Computed values

PBE0-D3(BJ)//ωB97X-D3(BJ) gives the gas-phase dissociative electron attachment e⁻ + SiMe2(SiH3) → SiMe(SiH3)⁻ + CH3 (remark: not checked against measurements) a reaction threshold energy from thermochemistry at 0 K of 1.58 eV.

B2GP-PLYP-D3(BJ)//ωB97X-D3(BJ) predicts that the dissociation of an isolated SeOBr2 molecule into SeBr2 and O⁻ upon capture of a free electron (remark: not checked against measurements) has a reaction threshold energy from thermochemistry at 0 K of 2.16 eV.

CCSD(T)//ωB97X-D3(BJ) gives the AlCl2⁻ + NH3⁺ ion-pair channel of gas-phase AlCl2(NH3) under electron impact (remark: not checked against measurements) a reaction threshold energy from thermochemistry at 0 K of 8.97 eV.

PBE0-D3(BJ)//ωB97X-D3(BJ) predicts that the gas-phase dissociative electron attachment e⁻ + Fe(OH)(Me-amd) → Fe(Me-amd) + OH⁻ (Me-amd: N,N'-dimethylacetamidinato) (remark: not checked against measurements; a ground state's spin is unsure) has a reaction threshold energy from thermochemistry at 0 K of 3.01 eV.